Computed values

DFT-LDA predicts that In incorporated on the Pb sublattice in SbPbF$_7$ (No. 2) (on 1 of 4 sublattice sites) has a total spin moment m$_s$ of the cell of 1 μ_B and a largest atomic spin magnetic moment of 0.797 μ_B.
hybrid DFT (HSE06) gives a neutral missing I atom (14-fold site) in InPb$_2$I$_5$ (No. 69) (calculated in a cell of 32 atoms) (remark: doubtful) a total spin moment m$_s$ of the cell of 0.000 μ_B and a largest atomic spin magnetic moment of 0.096 μ_B.
SOGGA predicts that Ta incorporated on the Ru sublattice in RuAl$_2$ (No. 139) (on 1 of 9 sublattice sites) has a total spin moment m$_s$ of the cell of 1.091 μ_B and a largest atomic spin magnetic moment of 0.323 μ_B.
DFT (PBEsol) predicts that Zr incorporated on the In sublattice (site 2 of 3) in Ag$_3$CuIn$_4$Te$_8$ (No. 81) (on 1 of 8 sublattice sites) has a total spin moment m$_s$ of the cell of 0.926 μ_B and a largest atomic spin magnetic moment of 0.433 μ_B.
r²SCAN+D3(BJ) predicts that Sb incorporated on the O sublattice in sinoite (disilicon dinitride oxide) (25% Sb-doped) has a total spin moment m$_s$ of the cell of 1 μ_B and a largest atomic spin magnetic moment of 0.357 μ_B.
AM05 gives Ni substituting for Al (6-fold site) in sillimanite (Al2SiO5) (Pnma) (1 in 8) a total spin moment m$_s$ of the cell of 1 μ_B and a largest atomic spin magnetic moment of 0.771 μ_B.
DFT-LDA predicts that a neutral Ga interstitial in Sr$_4$RuGaO$_8$ (No. 65) (calculated in a cell of 28 atoms) (remark: not the ground state) has a total spin moment m$_s$ of the cell of 2.998 μ_B and a largest atomic spin magnetic moment of 1.035 μ_B.
DFT (r2SCAN) gives NbZn7Se8 (Cm) (close pair) a total spin moment m$_s$ of the cell of 5.929 μ_B.
HLE16 predicts that Mo incorporated on the U sublattice in cubic perovskite KUO$_3$ (on 1 of 7 sublattice sites) has a total spin moment m$_s$ of the cell of 7 μ_B and a largest atomic spin magnetic moment of 1.500 μ_B.
DFT (PBEsol) gives Ga incorporated on the Ta sublattice in baddeleyite-type TaNO (on 1 of 8 sublattice sites) (remark: doubtful: the moment doesn't fit the electron count, so bands are partly filled on this k-mesh) a total spin moment m$_s$ of the cell of 1.634 μ_B and a largest atomic spin magnetic moment of 0.444 μ_B.
DFT-LDA gives Ti substituting for Sc in ScBiSe3 (R3m) (14.3% Ti) a total spin moment m$_s$ of the cell of 1 μ_B and a largest atomic spin magnetic moment of 0.900 μ_B.
r²SCAN+D3(BJ) gives Cu substituting for Ni in O1-NiO2 (P-3m1) (1 in 9) a total spin moment m$_s$ of the cell of 1 μ_B and a largest atomic spin magnetic moment of 0.540 μ_B.
r²SCAN+rVV10 predicts that Cu substituting for Ni in Rb2CdNiF6 (Fm-3m) (1 in 4) (remark: not the ground state) has a total spin moment m$_s$ of the cell of 7 μ_B and a largest atomic spin magnetic moment of 1.751 μ_B.
hybrid DFT (HSE06) gives a neutral Ti-on-Na antisite in Na2TiF6 (P-31m) (27-atom cell) a total spin moment m$_s$ of the cell of 3 μ_B.
GAM predicts that a neutral Mg vacancy in MgCd2ZnTe4 (Pmm2) (32-atom cell) (remark: doubtful: the moment doesn't fit the electron count, so bands are partly filled on this k-mesh) has a total spin moment m$_s$ of the cell of 0.878 μ_B and a largest atomic spin magnetic moment of 0.083 μ_B.
DFT-LDA predicts that neutral antisite Te on the Cd sublattice (site 1 of 4) in Cd$_6$SSe$_2$Te$_3$ (No. 25) (calculated in a cell of 24 atoms) (remark: doubtful) has a total spin moment m$_s$ of the cell of 0.193 μ_B and a largest atomic spin magnetic moment of 0.082 μ_B.
DFT (r2SCAN) predicts that a neutral missing vanadium atom in PbBiVO$_5$ (No. 2) (calculated in a cell of 32 atoms) has a total spin moment m$_s$ of the cell of 1 μ_B and a largest atomic spin magnetic moment of 0.348 μ_B.
DFT (r2SCAN) predicts that Fe substituting for Ni in CoNi2Ga6 (P-3m1) (1 in 8) (remark: doubtful) has a total spin moment m$_s$ of the cell of 1.616 μ_B.
DFT-LDA predicts that In incorporated on the Pb sublattice (5-fold site) in Pb$_3$CdS$_4$ (No. 44) (on 1 of 9 sublattice sites) (remark: doubtful) has a total spin moment m$_s$ of the cell of 0.000 μ_B and a largest atomic spin magnetic moment of 0.000 μ_B.
DFT (PBEsol) predicts that Ca substituting for In in corundum-type In2O3 (R-3c) (1 in 16) has a total spin moment m$_s$ of the cell of 1 μ_B and a largest atomic spin magnetic moment of 0.071 μ_B.
vdW-DF-cx predicts that Hg substituting for Ga in α-Ga2O3 (R-3c) (1 in 16) has a total spin moment m$_s$ of the cell of 0.999 μ_B and a largest atomic spin magnetic moment of 0.176 μ_B.
r²SCAN+D4 gives Te incorporated on the Cl sublattice in K$_4$AuCl$_3$ (No. 221) (on 1 of 12 sublattice sites) a total spin moment m$_s$ of the cell of 1 μ_B and a largest atomic spin magnetic moment of 0.683 μ_B.
r²SCAN+rVV10 predicts that Ti incorporated on the Lu sublattice (site 3 of 4) in Sr$_3$Lu$_4$O$_9$ (No. 146) (on 1 of 8 sublattice sites) has a total spin moment m$_s$ of the cell of 1 μ_B and a largest atomic spin magnetic moment of 0.718 μ_B.
DFT (PBEsol) predicts that Hf incorporated on the Y sublattice in a sheet of Y$_2$CI$_2$ (on 1 of 14 sublattice sites) (remark: doubtful) has a total spin moment m$_s$ of the cell of 0.236 μ_B and a largest atomic spin magnetic moment of 0.007 μ_B.
DFT (r2SCAN) gives B substituting for Ge in In2Ge2O7 (Fd-3m) (1 in 8) a total spin moment m$_s$ of the cell of 1 μ_B and a largest atomic spin magnetic moment of 0.418 μ_B.
r²SCAN+D3(BJ)-ATM predicts that a neutral Sc vacancy (site 1 of 5) in Y3Sc5N8 (Pm) (32-atom cell) (remark: doubtful: the moment doesn't fit the electron count, so bands are partly filled on this k-mesh) has a total spin moment m$_s$ of the cell of 2.812 μ_B and a largest atomic spin magnetic moment of 0.471 μ_B.
DFT (PBEsol) predicts that As incorporated on the O sublattice in hexagonal dilithium peroxide (2.78% As-doped) has a total spin moment m$_s$ of the cell of 1 μ_B and a largest atomic spin magnetic moment of 0.160 μ_B.
BLYP predicts that Bi substituting for Sn in Sr2SnO4 (P42/ncm) (1 in 4) (remark: doubtful) has a total spin moment m$_s$ of the cell of 0.356 μ_B and a largest atomic spin magnetic moment of 0.065 μ_B.
DFT (r2SCAN) predicts that Ge incorporated on the As sublattice in CuCo$_2$As$_2$O$_8$ (No. 2) (on 1 of 8 sublattice sites) has a total spin moment m$_s$ of the cell of 29 μ_B and a largest atomic spin magnetic moment of 2.760 μ_B.
TASK gives Mg incorporated on the Mn sublattice in Ba$_3$Mn$_2$WO$_9$ (No. 164) (on 1 of 4 sublattice sites) a total spin moment m$_s$ of the cell of 11 μ_B and a largest atomic spin magnetic moment of 4.107 μ_B.
DFT (PBEsol) gives P incorporated on the S sublattice (site 3 of 3) in Zn$_6$S$_5$Te (No. 146) (on 1 of 20 sublattice sites) (remark: doubtful) a total spin moment m$_s$ of the cell of 0.231 μ_B and a largest atomic spin magnetic moment of 0.041 μ_B.
vdW-DF-cx gives O incorporated on the Br sublattice in rocksalt rubidium bromide (on 1 of 16 sublattice sites) a total spin moment m$_s$ of the cell of 1 μ_B and a largest atomic spin magnetic moment of 0.943 μ_B.